Task: estimate the hybrid DFT (HSE06) result for Ca1 I1 N1 Sr1 [R3m].
Answer: calculated widest gap near the Fermi level 3.107 eV and calculated gap between filled and empty levels 3.107 eV

Q: What does DFT (r2SCAN) give for a (10-10) slab of Ag1 Cu4 Ni1 [P-3m1] (d$_{slab}$ = 9.0 Å)?
A: The mean distance to the nearest neighbour is 2.463 Å, the distance between the film's outermost nuclei is 7.687 Å and the shortest distance between two atoms is 2.410 Å.